Simulation summary

Task: estimate the r2SCAN meta-GGA result for tetragonal Bi1 Mg2 Pd1 in #123 (remark: metallic, and in good metals electrons carry most of the heat).
Answer: bulk over shear modulus 4.81, longitudinal sound speed 3.31 km/s, transverse sound speed 1.33 km/s, mean sound speed 1.51 km/s, Debye temperature 163 K and minimum lattice thermal conductivity 0.44 W/(m K)